Simulation summary

| Formula | Case | Theory | Remark | Interstitial segregation energy from bulk RuAl at the lowest-energy segregation site (negative if exothermic) [eV] |
|---|---|---|---|---|
| interstitial F at the Σ5 (210)[001] symmetric tilt grain boundary in CsCl-type RuAl | one solute atom per 1.19 nm² | r2SCAN | not checked against measurements | -1.75 |